Simulation summary

At the DFT-PBEsol level, a neutral P-on-Ni antisite (site 1 of 3) in Ca2Ni4ZnP3 in P-4m2 (30-atom cell) shows a density of states N(E) averaged over approximately E_F ± 0.4 eV of 0.455 states/eV per atom.

At the rMS-RPBEl level, the lithium magnesium iridium oxide Li2MgIrO4 in P2/m, no. 10 shows a density of states N(E) averaged over approximately E_F ± 0.4 eV of 0.391 states/eV per atom, a DOS spin polarization near E_F of -42.33 % and a highest spin magnetic moment among all atomic sites of 0.556 Bohr magnetons.

At the LAK level, Hf2GeAs3 in P-4m2, no. 115 shows a density of states N(E) averaged over approximately E_F ± 0.4 eV of 0.288 states/eV per atom.

According to r2SCAN+SOC, Cu3SiTe4 in I-42m has a density of states N(E) averaged over approximately E_F ± 0.4 eV of 0.415 states/eV per atom.